Computed values

MoTa in Pm-3m, #221 (fixed WMo cell) was studied in PET-OMAD-S (machine-learned potential), where its incompressibility equals 267 GPa.